Within LAK, LuGaO3 (Imma) is found to have a m_e* of 0.39 m_e.
Within rev-vdW-DF2, YGaSe3 (P3m1) (remark: doubtful: the gap is so narrow that the bands may be inverted) is found to have a m_e* of 0.14 m_e.
ordered CaS0.2Te0.8 (I-4m2) was studied in LDA, where its m_e* equals 0.43 m_e.
MgGa2GeN4 (I-42m) was studied in GGA-PBEsol, where its m_e* equals 0.19 m_e.
LiCaAs (P-6m2) was studied in M11-L, where its m_e* equals 0.93 m_e.
Mg2Hg3Zn3Se8 (P3m1) was studied in HSE06, where its m_e* equals 0.10 m_e.
CdMg2SeTe2 (C222) was studied in vdW-DF, where its m_e* equals 0.10 m_e.
Within r2SCAN+D3(BJ)-ATM, BaPBiO6 (P312) is found to have a m_e* of 0.51 m_e.
Within r2SCAN+SOC, BeZn3SeTe3 (Cm) is found to have a m_e* of 0.19 m_e.
Sr3P2 (tristrontium diphosphide) (C2/m) was studied in BLYP, where its m_e* equals 0.24 m_e.
Within r²SCAN, RbSc2Cl7 (Cmmm) is found to have a m_e* of 1.39 m_e.
Within GGA-PBEsol, Na3HF2 (P-3m1) is found to have a m_e* of 0.54 m_e.
Within HSE06, NaPSe2 (R3m) is found to have a m_e* of 0.16 m_e.
Within r²SCAN, BaMgNF (P4/nmm) is found to have a m_e* of 1.11 m_e.
NaBiTi2O6 (BNT) (Pmm2) was studied in GGA-PBEsol (remark: doubtful: it relaxed to a cell whose proportions differ from the given one's by over 8%), where its m_e* equals 1.13 m_e.
Within HSE06+D3(BJ), Al4Se3SH4 (P1) (remark: doubtful) is found to have a m_e* of 0.69 m_e.
Within r2SCAN+D4, K2Cd2STe2 (C2/m) is found to have a m_e* of 0.22 m_e.
Within MS0, ZrSn2SiO8 (Cmm2) is found to have a m_e* of 0.35 m_e.
Within r²SCAN, InAlSe3 (Cc) is found to have a m_e* of 0.21 m_e.
Within MS0, Li4Sr3SnSiN6 (Cm) is found to have a m_e* of 0.38 m_e.
Within r²SCAN, SrCaMgAsP (Cmc21) is found to have a m_e* of 0.36 m_e.
Rb2CsNbSe4 (I-42m) was studied in GGA-PBEsol, where its m_e* equals 1.01 m_e.
LiGaS2 (lithium gallium disulfide) (P-4m2) was studied in GGA-PBEsol, where its m_e* equals 0.24 m_e.
Cu2In2STe2Se (P1) was studied in r²SCAN, where its m_e* equals 0.05 m_e.
Within GGA-PBEsol, SrLa2Se2F4 (I4/mmm) is found to have a m_e* of 0.51 m_e.
Rb2BaSrI6 (R3) was studied in r²SCAN, where its m_e* equals 0.36 m_e.
Within GGA-PBEsol, Al2BP2As (I-4m2) is found to have a m_e* of 0.31 m_e.
KAgCu2Br4 (I222) was studied in HSE06, where its m_e* equals 0.42 m_e.
Within OFR2, Y4Se3O4 (Amm2) is found to have a m_e* of 0.15 m_e.
Ca2CdP2 (P3m1) was studied in TASK, where its m_e* equals 0.18 m_e.
Al7P3As4 (R3m) was studied in HSE06, where its m_e* equals 0.32 m_e.
Li2SrPbSb2 (P-3m1) was studied in r2SCAN+D3(BJ), where its m_e* equals 0.18 m_e.